formula & case & theory & shortest adsorbate-surface H(ads)···Ru(surf) contact (non-bonded) [Å] \\
\hline
SiMe3(OMe) adsorbed on Ru(0001), with a full layer of H in fcc hollows & intact molecule, surface coverage 0.99 nm^-2 & r²SCAN+rVV10 & 3.00 \\